Within harmonic transition-state theory on rev-vdW-DF2, the reaction Mo(CH2CHCH2)Cp(CO)2* → MoCp(CO)2* + CH2CHCH2* on Mo(110) precovered with 11.4 O per nm² (supercell area of 1.75 nm²) (remark: this method missed its lab check on clean surfaces' barriers; the layer has a lower arrangement that the search missed; the layer rearranges into a higher form than its reference, and a lower one may exist; may be too fast, as any rise to the separated fragments isn't counted) is found to have a log₁₀ of the reaction probability per gas-surface collision at 300 °C, without blocking by the layer of 0.0.